DFT results

Compound & Symmetry & Method & Result \\
\hline
cubic AgLaYZn & F-43m & r2SCAN meta-GGA & heat of formation -0.29 eV atom⁻¹ \\
orthorhombic Cu$_{4}$Sc$_{2}$Zn$_{5}$ & Fmmm & r2SCAN meta-GGA & interband imaginary permittivity ε″ at 3 eV 11; interband imaginary permittivity ε″ at 5 eV 7.0 \\
monoclinic N$_{3}$RuSr & P2/m & r2SCAN meta-GGA & modulus of the ruthenium nuclear quadrupole coupling e²Qq/h 116 MHz; highest Ru NQR frequency 32.5 MHz \\
Sr2MnMoN4 & Pmmn & HSE06 hybrid DFT & calculated smallest direct gap 2.20 eV \\